With DFT (r2SCAN), we obtain for a two-dimensional crystal of NbWMo2S8 (Pm) (1-layer) a density of states within about 0.2 eV of the Fermi level of 0.286 states/eV per atom.